Computed values

NbPtAg4 [P2/m, monoclinic] by DFT-r2SCAN -> mass per unit volume 11.78 g/cm³, mean NN distance 2.758 Å, average distance between Ag and its 12 nearest neighbours 2.891 Å
Hf2CrN3(001) surface [I4/mmm, tetragonal], 19.7 Å thick layer by DFT-HSE06 (remark: doubtful) -> WF 1.71 eV
1T-TiSe2 by PBEsol+DMFT -> maximum long-time d-shell magnetic moment in the paramagnetic phase 0.081 Bohr magnetons, maximum short-time (τ = 0) d-shell moment 1.470 Bohr magnetons
Mn5O8 [R-3m, rhombohedral], chlorine substituting for oxygen (3-fold site), 1 out of 16 by MS-PBEl -> density of states within about 0.4 eV of the Fermi energy 0.327 states/eV per atom, electron spin polarization in an energy window around EF -41.38 %, total spin moment per cell 31.46 Bohr magnetons, maximum local spin moment 4.213 Bohr magnetons